r2SCAN+rVV10 gives the reaction Si-O + HF → Si-F + H-O of one molecule with one Si-O bond in Zn2SiO4 (amorphous) (at one 1.6 Å bond picked for a low transition state, with the attacked Si bonded to 4 O, and the leaving O to 1 Si and 1 Zn at an angle of 109° to the bond) (remark: a learned potential made the glass; other bonds change too; rough, as the saddle's unstable mode wasn't resolved; a higher saddle may lie on the way) a ΔE_ZPE at the TS (vs. free gas + empty glass) of 0.09 eV.
HSE06 on r2SCAN geometries gives an O atom (bonded to 3 In and 1 Zn; 3.55 Å from the defect) at interstitial H (charge -1; as a hydroxyl; nearest metals In at 2.4 Å, Zn at 2.5 Å, In at 2.5 Å, In at 2.8 Å and In at 2.9 Å) in amorphous In-Ga-Zn oxide (In:Ga:Zn = 4:1:1) (remark: such values missed their lab check; a learned potential made the glass; metals trap two of the electrons, and in HSE06 such forms are almost never as stable as charge +1; includes a lasting rearrangement of the glass) a ¹⁷O quadrupolar coupling constant C_Q of 2.65 MHz.
PBEsol on HSE06 geometries predicts that the oxygen–vacancy complex (O_C–V_Si) in 4H-SiC in P6_3mc (4H polytype, charge 0, spin 1, on the hexagonal site of C and the quasi-cubic site of Si, about Cs symmetry, nucleus: Si with 4 C at 1.82 to 1.90 Å, 1.82 Å from the atom with the most spin, mean of 2 alike, the lower in isotropic coupling's size of 2 such) (remark: the isotropic part lacks core polarization) has an A_iso(²⁹Si) of 8.59 MHz and an anisotropic ²⁹Si hyperfine constant b (A∥ = a + 2b) of -0.37 MHz.
r2SCAN meta-GGA predicts that an In atom (neighbours O at 2.06, 2.26, 2.30, 2.37 and 2.40 Å; H at 1.73 Å; nearest metal Ga at 2.94 Å; 1.73 Å from the defect) at an O vacancy holding one H (charge +1; as H on metal; the missing O was bonded to 4 In; nearest metals In at 2.1 Å, In at 2.2 Å, In at 2.3 Å, In at 3.0 Å and Ga at 3.3 Å) in amorphous oxide of In and Ga in the atomic ratio 3:1 (remark: such values missed their lab check, which had only other elements; a learned potential made the glass) has a ¹¹⁵In quadrupolar coupling constant C_Q of -512 MHz and an electric-field-gradient (EFG) asymmetry η of 0.30.